Calculated properties

Q: What does r2SCAN+rVV10 give for RuTeS [R-3]?
A: The atomic volume is 18 Å³ per atom.